Calculated properties

Calculations on a free-standing (111) film of 5 cation layers cut from polar orthorhombic (Pca21) HfO2 (polar axis c, with 4 HF taken up on each face per 45 Å² cell) with r²SCAN+rVV10 (remark: not checked against measurements) yield a mean bond length of O bound to 3 cations (at the polarization's positive face) of 2.10 Å, a mean Bader charge of O bound to 3 cations (at the polarization's positive face) of -1.30 e, a mean bond length of O bound to 4 cations (at the polarization's positive face) of 2.19 Å, a mean Bader charge of O bound to 4 cations (at the polarization's positive face) of -1.34 e, a mean bond length of OH bound to 2 cations (at the polarization's positive face) of 2.16 Å and a mean Bader charge of OH bound to 2 cations (at the polarization's positive face) of -0.66 e.
Calculations on a freestanding (011)-oriented ZrO2 thin film 8 cation layers thick, cut from the ferroelectric orthorhombic Pca2_1 phase (polar axis c, with 2 × (O replaced by 2 F) on each face per 38 Å² cell) with r²SCAN+rVV10 (remark: not checked against measurements; it may have no barrier to the lower form; only metastable) yield a mean bond length of O bound to 3 cations (at the polarization's positive face) of 2.09 Å and a mean Bader charge of O bound to 3 cations (at the polarization's positive face) of -1.30 e.
With r²SCAN+rVV10, we obtain for a free-standing (101) film of 5 cation layers cut from tetragonal (P42/nmc) Hf0.5Zr0.5O2 (indexed on a 3.6 × 3.6 × 5.2 Å cell, Hf and Zr in alternate planes, at -3% biaxial strain, bare) (remark: not checked against measurements) a mean bond length of O bound to 3 cations (at the polarization's positive face) of 2.19 Å, a mean Bader charge of O bound to 3 cations (at the polarization's positive face) of -1.34 e, a mean bond length of O bound to 4 cations (at the polarization's positive face) of 2.21 Å and a mean Bader charge of O bound to 4 cations (at the polarization's positive face) of -1.34 e.